First-principles data

| formula | system | functional | remark | E$_{ads}$ before reaction (negative = bound) [eV] |
|---|---|---|---|---|
| hydroxylated α-cristobalite SiO$_2$(101) with 4.9 single silanols per nm² | reaction O-SiH2(NEt2)* + OH → O-SiH(NEt2)(OH)* + H (ligand's substitution by a radical; following O-H* + SiH2(NEt2)2 → O-SiH2(NEt2)* + HNEt2; the grafted Si is bonded to one O of the surface), surface cell area 1.63 nm² | r2SCAN+rVV10 | not checked against measurements; an electron probably moves on adsorption; the surface has already gained unpaired spins | -2.31 |